Computed values

crystal	system	theory	h_B above the clean-surface top atomic plane [Å]	distance between B and the closest Al atom [Å]	QTAIM charge of B [e]
B_ad on Al3Sc(111) (mixed Al/Sc termination)	B at 1.1 at./nm², strongest binding site	rev-vdW-DF2	0.20	2.08	-2.26